With PBEsol, we obtain for TaNb3N4O4 (Cm) a ΔH_mix relative to TaNO (C2/m) and NbNO (C2/m) of 4.041 meV/atom.